Computed values

Formula & Symmetry & Functional & Result \\
\hline
Re4PS8Br2 & P-1 & r2SCAN+rVV10 & calculated direct band gap 1.44 eV \\
Rb2CdZn4As4 & Cmcm & r2SCAN meta-GGA & density 5.53 g/cc; energy relative to competing phases 0 meV atom⁻¹; cohesive energy per atom 2.25 eV atom⁻¹ \\